Crystal	Symmetry	Theory	Result	measured
Pb3STeSe	C2/m	PET-OMat-S (machine-learned potential)	shear modulus (Hill average) 22.78 GPa; Young's modulus (Hill average) 58.30 GPa; highest zone-centre vibration of the computed cell 180.7 cm⁻¹; energy of mixing from Pb3STe2 and Pb3SSe2 in the P-3m1 structure 9.588 meV/atom; Poisson's ratio (Hill average) 0.280; longitudinal speed of sound in a polycrystal 3.100 km/s	-
AlB2-type ScB2	-	HISS	calculated band gap 0.00 eV	band gap 0 eV (a metal, no gap)